First-principles data

| formula | symmetry | functional | result |
|---|---|---|---|
| RbTl(BH4)2 | R-3m | DFT (r2SCAN) | energy above hull 6 meV/atom; cohesive energy 3.09 eV/atom; density 3.31 g/cm³; formation energy with spin-orbit coupling -0.250 eV/atom |
| BaMgBe2Cl8 | R-3 | DFT (r2SCAN) | energy above hull 27 meV/atom; cohesive energy 3.89 eV/atom; density 2.90 g/cm³ |
| Ti4BBi2 | I4/mcm | DFT (r2SCAN) | states at the Fermi level 0.61 per eV per atom |
| Pb3(B3O7)(NO3) | Pnma | r²SCAN shifted to the HSE06 gap | refractive index at long wavelengths 1.88; electronic permittivity 3.55; refractive index at 589 nm 1.92; birefringence at long wavelengths 0.132; birefringence at 589 nm 0.145; Abbe number 31 |
| KCaBiCl6 | P-31c | r²SCAN shifted to the HSE06 gap with spin–orbit coupling | refractive index at 589 nm (across c) 1.89; refractive index at 589 nm (along c) 1.85 |
| Co4PtGa5 | P4/mmm | DFT (r2SCAN) | mean Bader basin volume (Co) 12.0 Å³; mean Bader basin volume (Pt) 18.2 Å³; mean Bader basin volume (Ga) 11.4 Å³ |
| Sc3Ni8Zn | R3m | DFT (r2SCAN) | field gradient Vzz (Zn) -0.19 ×10²¹ V/m²; field gradient's asymmetry (Zn) 0.00; quadrupole coupling size (Zn) 0.560 MHz; highest NQR line (Zn) 0.168 MHz |
| La3Fe4Ga4 | I-43m | DFT (r2SCAN) | states at the Fermi level per eV per atom of its element (La 5d) 0.53; states at the Fermi level per eV per atom of its element (La 4f) 0.053; states at the Fermi level per eV per atom of its element (Fe 3d) 0.51; states at the Fermi level per eV per atom of its element (Ga 4s) 0.011; states at the Fermi level per eV per atom of its element (Ga 4p) 0.28 |
| Eu3Cu2Zn2P4 | P-3m1 | DFT (r2SCAN) | magnetisation 1.14 T; spin polarisation at Fermi level 100 % |
| YAg8 | I4/mmm | DFT (r2SCAN) | energy of formation -0.05 eV/atom |
| C13H13AgN2O2S | P-1 | r²SCAN+rVV10 | field gradient Vzz (S) 1.96 ×10²¹ V/m²; field gradient's asymmetry (S) 0.23; quadrupole coupling size (S) 3.28 MHz; highest NQR line (S) 1.66 MHz |
| V5Si2P | I4/mcm | DFT (r2SCAN) | field gradient Vzz (Si) 1.74 ×10²¹ V/m²; field gradient's asymmetry (Si) 0.53; field gradient Vzz (P) 2.43 ×10²¹ V/m²; field gradient's asymmetry (P) 0.00 |
| Cs3U2SCl10 | I4/mmm | r²SCAN+U shifted to the HSE06 gap | theoretical onset above band gap 0.00 eV; onset of direct absorption at 10 per μm 1.16 eV; direct absorption at 589 nm 0.00 per μm |
| Hf2IrAl3 | P63/mmc | DFT (r2SCAN) | electrons per atom (filled shells, Hf 5d) 3.1; band centre from the Fermi level (filled shells, Hf 5d) -2.14 eV; electrons per atom (filled shells, Ir 5d) 8.0; band centre from the Fermi level (filled shells, Ir 5d) -3.39 eV; electrons per atom (filled shells, Al 3p) 2.3; band centre from the Fermi level (filled shells, Al 3p) -3.79 eV |
| Sr2InBiN | P4/mmm | r²SCAN+rVV10 | permittivity at 633 nm (ε1) 2.6; permittivity at 633 nm (ε2) 21 |
| C14H19NO | Pc | hybrid DFT (HSE06) | theoretical least direct gap 5.27 eV; theoretical band gap with spin-orbit coupling 5.14 eV |